{"formula": "decomposition of surface-bound CH2C(O)CHCC(C)CC to surface-bound CHC(O)CHCC(C)CC and hydrogen adatom on Ru(10-11)", "xc": "RPBE//rev-vdW-DF2", "remark": "not checked against measurements", "reaction energy with each species adsorbed separately [eV]": -0.04}